- KNbO3/KxNa1−xNbO3 (x = 0.5), coherently strained to (001)-oriented KNbO3: a dielectric-dependent hybrid + spin-orbit coupling hole barrier from the first layer into the second -0.032 eV, calculated first layer's gap 2.889 eV, calculated second layer's gap 2.953 eV
- Al0.1875Ga0.8125As0.375Sb0.625/In0.625Al0.375As0.875Sb0.125, coherently strained to (110)-oriented InP: HSE06 + spin-orbit coupling hole barrier from the first layer into the second 0.376 eV, calculated second layer's gap 0.939 eV
- β-Al1.25In0.25Ga0.5O3/β-AlxIn1−xGaO3 (x = 0.75), coherently strained to (010)-oriented β-AlIn0.25Ga0.75O3: a dielectric-dependent hybrid + spin-orbit coupling (remark: this method failed a lab check: barrier for holes) hole barrier from the first layer into the second -0.154 eV
- BaxSr1−xTiO3 (x = 0.5)/PbHfxGe1−xO3 (x = 0.25), coherently strained to (001)-oriented KSbO3: a dielectric-dependent hybrid + spin-orbit coupling hole barrier from the first layer into the second -0.597 eV, calculated first layer's gap 3.268 eV, calculated second layer's gap 2.952 eV
- SrxPb1−xSnO3 (x = 0.5)/Ba0.5Sr0.5Hf0.75Ti0.25O3, coherently strained to (001)-oriented Ba0.5Sr0.5Hf0.75Ti0.25O3: a dielectric-dependent hybrid + spin-orbit coupling hole barrier from the first layer into the second 0.611 eV, calculated first layer's gap 3.231 eV, calculated second layer's gap 4.596 eV
- Ba0.5Sr0.5Zr0.5Ge0.5O3/SrxPb1−xHfO3 (x = 0.5), coherently strained to (001)-oriented Sr0.5Pb0.5HfO3: a dielectric-dependent hybrid + spin-orbit coupling hole barrier from the first layer into the second -0.971 eV, calculated first layer's gap 6.021 eV, calculated second layer's gap 4.271 eV
- PbZrxGe1−xO3 (x = 0.75)/CaHfO3, coherently strained to (001)-oriented KTaO3: a dielectric-dependent hybrid + spin-orbit coupling hole barrier from the first layer into the second 1.078 eV, calculated first layer's gap 3.066 eV, calculated second layer's gap 6.695 eV
- ZnxCd1−xSe (x = 0.0625)/AlSb, coherently strained to (110)-oriented GaSb: HSE06 + spin-orbit coupling hole barrier from the first layer into the second -1.240 eV, calculated first layer's gap 1.394 eV, calculated second layer's gap 1.433 eV